First-principles data

With DFT (PBEsol), we obtain for the (100) surface of HfO2 in Pca21 (7.8 Å film) a mean distance to the closest neighbouring atom of 1.994 Å, a geometric slab thickness excluding atomic radii of 7.298 Å and a smallest interatomic separation of 1.963 Å. Calculations on the ordered NiGe₀.₅Si₀.₅(010) surface in #11 (3.4 Å thick film) with DFT (PBE) yield a mean distance to the closest neighbouring atom of 2.262 Å, a geometric slab thickness excluding atomic radii of 3.106 Å and a smallest interatomic separation of 2.221 Å. Calculations on the Co₂PtAl(110) surface in #47 (8.5 Å thick film) with DFT (PBEsol) yield a mean distance to the closest neighbouring atom of 2.487 Å, a geometric slab thickness excluding atomic radii of 6.833 Å and a smallest interatomic separation of 2.417 Å. With DFT (PBE), we obtain for the (11-20) surface of InGaAlP3 in P3m1 (4.0 Å film) a mean distance to the closest neighbouring atom of 2.348 Å, a geometric slab thickness excluding atomic radii of 2.712 Å and a smallest interatomic separation of 2.306 Å. Calculations on the rhombohedral lanthanum aluminate(11-20) surface in #167 (8.0 Å thick film) with DFT (PBEsol) yield a mean distance to the closest neighbouring atom of 1.959 Å, a geometric slab thickness excluding atomic radii of 7.334 Å and a smallest interatomic separation of 1.821 Å. With DFT (PBE), we obtain for the dicopper tin trisulfide(010) surface in #9 (5.8 Å thick film) a mean distance to the closest neighbouring atom of 2.300 Å, a geometric slab thickness excluding atomic radii of 4.196 Å and a smallest interatomic separation of 2.249 Å. With DFT (PBEsol), we obtain for the (11-20) surface of CdZn2SSe2 in P3m1 (10.1 Å film) a mean distance to the closest neighbouring atom of 2.378 Å, a geometric slab thickness excluding atomic radii of 8.518 Å and a smallest interatomic separation of 2.247 Å. With DFT (PBE), we obtain for the lacunar spinel Mo₄GaS₈(001) surface in #216 (14.7 Å thick film) a mean distance to the closest neighbouring atom of 2.329 Å, a geometric slab thickness excluding atomic radii of 12.51 Å and a smallest interatomic separation of 2.280 Å. Calculations on a 2D form of boron arsenide in #156 (number of layers: 2) with rev-vdW-DF2 yield a mean distance to the closest neighbouring atom of 1.956 Å, a separation of the outermost nuclei along the surface normal of 3.748 Å and a mean interlayer d-spacing of 3.695 Å. With DFT (PBEsol), we obtain for the silica(010) surface in #33 (14.1 Å thick film) a mean distance to the closest neighbouring atom of 1.601 Å, a geometric slab thickness excluding atomic radii of 12.99 Å and a smallest interatomic separation of 1.520 Å. Calculations on the (100) surface of rutile MoO2 in P42/mnm (9.3 Å film) with DFT (PBE) yield a mean distance to the closest neighbouring atom of 1.961 Å, a geometric slab thickness excluding atomic radii of 9.013 Å and a smallest interatomic separation of 1.920 Å. With DFT (PBEsol), we obtain for the cobalt aluminide(001) surface in #12 (3.9 Å thick film) a mean distance to the closest neighbouring atom of 2.421 Å, a geometric slab thickness excluding atomic radii of 2.423 Å and a smallest interatomic separation of 2.419 Å.